First-principles data

At the MS2 level, C$_2$Ga$_4$SSe (I$\bar{4}$, No. 82) shows a formation energy of -0.08 eV atom⁻¹.
At the r²SCAN+rVV10 level, AgO$_2$Sb (Pma2, No. 28) (remark: doubtful: it includes the strain energy of another functional's geometry) shows a formation energy of -0.95 eV atom⁻¹.
According to vdW-DF3-opt2, BiKSeTe (R3m, No. 160) (remark: doubtful: it includes the strain energy of another functional's geometry) has a formation energy of -0.73 eV atom⁻¹.
According to rVV10, AsLa$_2$N (Fd$\bar{3}$m, No. 227) (remark: doubtful: it includes the strain energy of another functional's geometry) has a formation energy of -1.34 eV atom⁻¹.
At the PET-OMat-S (machine-learned potential) level, CsH$_4$PdRb (I$\bar{4}$m2, No. 119) shows a formation energy of -0.29 eV atom⁻¹.
At the hybrid DFT (HSE06) level, BaMgOSb$_2$Sr$_2$ (I4mm, No. 107) shows a formation energy of -1.43 eV atom⁻¹.
According to MS-PBEl, Au$_9$InSn$_2$ (P4/mmm, No. 123) has a formation energy of -0.07 eV atom⁻¹.
According to DFT (PBEsol), VTiTaB3 (Imm2) has a formation energy of -0.49 eV atom⁻¹.
According to DFT (r2SCAN), AgCrZr$_2$ (P4/mmm, No. 123) has a formation energy of 0.11 eV atom⁻¹.
According to SevenNet-0 (machine-learned potential), AgAuPd$_8$ (P2/m, No. 10) has a formation energy of -0.02 eV atom⁻¹.
At the r²SCAN+SOC level, ordered Zr$_{0.75}$Ti$_{0.25}$Sb (P$\bar{3}$m1, No. 164) (remark: doubtful: it includes the strain energy of another functional's geometry) shows a formation energy of -0.72 eV atom⁻¹.
According to SevenNet-0 (machine-learned potential), O$_6$PdTa$_2$ (P$\bar{4}$2$_1$m, No. 113) has a formation energy of -2.25 eV atom⁻¹.